Simulation summary

Br⁺ fragment ion production via e⁻ + WClBr$_3$ → WClBr$_2$ + Br⁺ + 2e⁻ in the gas phase by B2GP-PLYP-D3(BJ)//ωB97X-D3(BJ) (remark: not checked against measurements) -> 0 K thermochemical threshold energy 15.11 eV
gas-phase ion-pair formation e⁻ + ZnCl2(PMe3) → ZnCl2⁻ + PMe3⁺ + e⁻ by PBE0-D3(BJ)//ωB97X-D3(BJ) (remark: not checked against measurements) -> 0 K thermochemical threshold energy 7.57 eV
dissociative electron capture by gaseous TaH$_2$F$_3$ to give TaHF$_3$⁻ and atomic hydrogen by ωB97M-V//ωB97X-D3(BJ) (remark: not checked against measurements) -> 0 K thermochemical threshold energy 1.54 eV
dissociative (e,2e) ionization of gas-phase Al(SiH$_3$)Cl to SiH$_3$⁺ and neutral AlCl by CCSD(T)//ωB97X-D3(BJ) (remark: not checked against measurements) -> 0 K thermochemical threshold energy 9.07 eV
the gas-phase dissociative ionization e⁻ + AlMeCl2 → AlCl2⁺ + CH3 + 2 e⁻ by B2GP-PLYP-D3(BJ)//ωB97X-D3(BJ) (remark: not checked against measurements) -> 0 K thermochemical threshold energy 11.31 eV
gas-phase dissociative electron attachment e⁻ + Li(allyl) → Li⁻ + allyl by B2GP-PLYP-D3(BJ)//ωB97X-D3(BJ) (remark: not checked against measurements) -> 0 K thermochemical threshold energy 1.69 eV
electron-induced dipolar dissociation of gaseous Si(SiH$_3$)F into SiF⁺ and SiH$_3$⁻ by r2SCAN-D4//ωB97X-D3(BJ) (remark: not checked against measurements) -> 0 K thermochemical threshold energy 8.53 eV
gas-phase electron-impact dissociative ionization e + SnCl$_2$(AsH$_3$) → SnCl$_2$⁺ + AsH$_3$ + 2e by PBE0-D3(BJ)//ωB97X-D3(BJ) (remark: not checked against measurements) -> 0 K thermochemical threshold energy 10.24 eV